Calculated properties

| Compound | Space group | Case | Theory | Net spin on all the C atoms [electrons] | Net spin on all the Ni atoms [electrons] | Net spin on all the Si atoms [electrons] |
|---|---|---|---|---|---|---|
| 4H-SiC | P63mc | Ni on Si's site, 4H polytype, charge -1, spin 3/2, on the hexagonal site of Si, about C3v symmetry | DD-PBE0 on HSE06 geometries | 1.15 | 1.62 | 0.23 |